Task: estimate the r2SCAN result for the V₈WGe(210) surface in I4₁/a.
Answer: surface energy 2.63 J/m2

Task: estimate the PBEsol result for the Co₂Be(101) surface in I4/mcm.
Answer: surface energy 2.99 J/m2

Task: estimate the r2SCAN result for the ZrNb₃Mn₄Si₄(001) surface in Pm.
Answer: surface energy 2.49 J/m2

Q: What does r2SCAN give for the Co₈B(331) surface in Fm-3m?
A: The surface energy is 2.35 J/m2.

Q: What does r2SCAN give for the Ba₄Ru₃O₁₂(0001) surface in R-3m?
A: The surface energy is 0.44 J/m2.

Q: What does r²SCAN+D4 give for the chalcopyrite ZnGeSb₂(213) surface (remark: may be polar)?
A: The surface energy is 0.74 J/m2.

Q: What does r²SCAN+rVV10 give for the Tl₂In₂Se₃(10-1) surface in P2₁/c?
A: The surface energy is 0.47 J/m2.

Task: estimate the r²SCAN+U result for the Mg₂VO₃(001) surface in Ibam.
Answer: surface energy 1.19 J/m2

Task: estimate the r2SCAN result for the RbCr₃O₈(0001) surface in P-3 (remark: may be polar).
Answer: surface energy 0.66 J/m2

Task: estimate the r2SCAN result for the (100) surface of P3N5 in P21/c.
Answer: surface energy 0.88 J/m2

Q: What does r²SCAN+rVV10 give for the CaPb₂SnTe₄(110) surface in P4/mmm?
A: The surface energy is 0.44 J/m2.

Task: estimate the r²SCAN+rVV10 result for the (112) surface of Ti2MnNiSi2 in P21/m.
Answer: surface energy 2.43 J/m2

Q: What does r²SCAN+U give for the BeMn₈SiB₁₀O₂₄Te₂(101) surface in P-4 (remark: may be polar)?
A: The surface energy is 0.96 J/m2.

Q: What does r2SCAN give for the (01-15) surface of Cs3AgI2 in P-3m1?
A: The surface energy is 0.10 J/m2.

Task: estimate the PBEsol result for the Mn₂GeC(10-10) surface in P6₃/mmc.
Answer: surface energy 1.84 J/m2

Task: estimate the r2SCAN result for the CoRhAs(100) surface in Pnma (remark: perhaps lowered by a distortion).
Answer: surface energy 1.09 J/m2